Calculated properties

formula  system  functional  remark  d(F–Mo) [Å]  z coordinate relative to the highest non-hydrogen atom of the slab without adsorbate [Å]
pristine bixbyite-type In2O3(111)  F atom (bonded to Mo; one of 4 alike) of intact adsorbed MoF6, coverage 0.56 per nm²  r²SCAN+rVV10  partly dissociated, with a bond stretched by over 18%; at best metastable, as a reacted form is lower; a bond of the surface opens  1.85  2.8